formula; case; functional; remark; result
M-phase (P21/c) HfO2 (100) film with 6 layers of metal ions and vacuum on both sides; 27 Å² surface cell with 1 O chemisorbed on each side of the slab in a peroxide configuration; HSE06 on r2SCAN+rVV10 geometries; "this method missed its lab check; the k-mesh can miss a band edge"; "ionisation energy (from the bulk band edge, face with the higher vacuum level) 9.87 eV; ionisation energy (from the bulk band edge, face with the lower vacuum level) 8.91 eV"
a free-standing (110) film of 6 cation layers cut from tetragonal (P42/nmc) Hf0.5Zr0.5O2; indexed on a 3.6 × 3.6 × 5.2 Å cell, Hf and Zr in alternate planes, at +3% biaxial strain, bare, held to its symmetry; r2SCAN+rVV10; "not checked against measurements; keeps its phase only while its symmetry is held; the k-mesh can miss a band edge"; "ionisation energy (mean of both faces) 7.04 eV; electron affinity (mean of both faces) 3.53 eV; calculated band gap (counting any surface states) 3.51 eV"
a free-standing (100) film of 6 cation layers cut from antipolar orthorhombic (Pbca) ZrO2; indexed on a 10.1 × 5.3 × 5.1 Å cell, with 1 × (O replaced by NH) on each face per 27 Å² cell; r2SCAN+rVV10; "not checked against measurements; sensitive to the arrangement of H; the k-mesh can miss a band edge"; "ionisation energy (mean of both faces) 5.72 eV; electron affinity (mean of both faces) 2.82 eV; calculated band gap (counting any surface states) 2.90 eV"